- La2CN3Cl in Cmmm, S substituting for Cl, 1 in 4: HSE06 (remark: doubtful: a missing or small moment may come from starting with too little spin, or none) calculated largest eigenvalue gap in the neighborhood of the Fermi level 2.655 eV, calculated electronic gap between occupied and empty levels 0.000 eV, net spin magnetisation per cell 0.000 μ_B, highest spin magnetic moment among all atomic sites 0.000 μ_B
- Y7RuO12 in P-1, far pair: HSE06 calculated largest eigenvalue gap in the neighborhood of the Fermi level 2.446 eV, calculated electronic gap between occupied and empty levels 2.446 eV, net spin magnetisation per cell 2 μ_B, highest spin magnetic moment among all atomic sites 0.766 μ_B
- ZnCd5S6 in R3, Cl_S defect (site 4 of 4), 1-in-12 replacement: HSE06 calculated largest eigenvalue gap in the neighborhood of the Fermi level 1.951 eV, calculated electronic gap between occupied and empty levels 0.000 eV
- Mg2SiO4 in P-3m1, Zr_Mg defect (site 1 of 2), 1-in-8 replacement: DD-PBE0 (remark: doubtful: the moment doesn't fit the electron count, so bands are partly filled on this k-mesh) calculated largest eigenvalue gap in the neighborhood of the Fermi level 5.053 eV, calculated electronic gap between occupied and empty levels 0.000 eV, net spin magnetisation per cell 1.5 μ_B, highest spin magnetic moment among all atomic sites 1.133 μ_B [experimental value: undoped Mg2SiO4 (forsterite, Pnma): band gap = 8.7 eV (300 K, normal-incidence specular reflectance)]